Calculated properties

Compound, Symmetry, System, Functional, Remark, Result
ScNi2Au, P4/mmm, "neutral Au vacancy, 32-atom cell", r2SCAN+rVV10, doubtful, density of states within about 0.4 eV of the Fermi level 0.167 states/eV per atom
Eu3Cu2Zn2P4, P-3m1, "neutral P antisite on the Zn site (P_Zn), 33-atom cell", HSE12s, -, density of states within about 0.4 eV of the Fermi level 0.145 states/eV per atom; spin polarisation near the Fermi level 31.62 %; net spin moment of the cell 62.16 μB; largest spin moment on one atom 6.953 μB
A15 Ta3Au, -, "Y atom occupying an Au lattice site (Y_Au), 1 in 8", GGA-PBEsol, -, density of states within about 0.4 eV of the Fermi level 1.050 states/eV per atom
InAl5N3P3, P3m1, "Ge atom occupying a P lattice site (Ge_P) (next to 3 Al and 1 In), 1 in 12", GGA-PBEsol, -, density of states within about 0.4 eV of the Fermi level 0.110 states/eV per atom
LaCu5, F-43m, "neutral Cu monovacancy (V_Cu) (6-fold site), 24-atom cell", r2SCAN+SOC, -, density of states within about 0.4 eV of the Fermi level 0.459 states/eV per atom
HfTa2Rh3Zn6, Cmm2, -, GGA-PBEsol, -, density of states within about 0.4 eV of the Fermi level 0.499 states/eV per atom; shear modulus (Hill average) 60.33 GPa; Young's modulus (Hill average) 159.9 GPa; highest zone-centre vibration of the computed cell 209.1 cm⁻¹; energy of mixing from TaRhZn2 and HfRhZn2 in the P4mm structure 7.621 meV/atom; Poisson's ratio (Hill average) 0.325
LaYPd2, P4/mmm, -, HSE12s, -, density of states within about 0.4 eV of the Fermi level 0.659 states/eV per atom
Hf3TaS2Se6, P2/m, "neutral Hf monovacancy (V_Hf) (next to 4 S and 2 Se), 36-atom cell", HLE17, "doubtful: the cell, or its vacuum, may be too small for this result", density of states within about 0.4 eV of the Fermi level 0.174 states/eV per atom
Fe2CoPt3Ni2, Pmmm, -, MS-B86bl, -, density of states within about 0.4 eV of the Fermi level 0.528 states/eV per atom; spin polarisation near the Fermi level -35.12 %; largest spin moment on one atom 3.237 μB
Sc4SbS2, Cmcm, -, r²SCAN, -, density of states within about 0.4 eV of the Fermi level 0.547 states/eV per atom; shear modulus (Hill average) 47.70 GPa; Young's modulus (Hill average) 121.9 GPa; Poisson's ratio (Hill average) 0.278; longitudinal speed of sound in a polycrystal 6.038 km/s; transverse speed of sound in a polycrystal 3.350 km/s
Ba2PtCuZn6, R-3m, "Li atom occupying a Zn lattice site (Li_Zn), 1 in 18", HISS, -, density of states within about 0.4 eV of the Fermi level 0.429 states/eV per atom
Pd2AuAgSn4, P-3m1, "neutral interstitial C atom (C_i), 32-atom cell", HSE, -, density of states within about 0.4 eV of the Fermi level 0.322 states/eV per atom